DFT results

Crystal & Space group & Method & Remark & Result \\
\hline
Ba2CdF6 & I4/mmm & PET-MAD-S 1.6 (machine-learned potential) & - & elastic constant C11 128.9 GPa; elastic constant C12 14.10 GPa; elastic constant C13 48.22 GPa; elastic constant C33 51.05 GPa; elastic constant C44 -30.66 GPa \\
CF$_{2}$O$_{3}$S$_{2}$ & P3$_{1}$21, trigonal & DFT (r2SCAN) & doubtful: it includes the strain energy of another functional's geometry & energy of formation -1.0 eV per atom \\